Compound	Case	Functional	Remark	Thermodynamic transition level ε(-3/-4) relative to the valence band maximum of amorphous InGaZnO$_4$ [eV]
Si vacancy near the amorphous SiO$_2$/amorphous InGaZnO$_4$ interface	at a depth of 1.8 Å in amorphous SiO$_2$ from interface 1	r2SCAN	one site in one model; a metastable level in HSE06; the defect moves or rebonds away from this site; includes a wider rearrangement of the stack; an unsure charge correction; the same calculation in HSE06 missed its lab check	0.34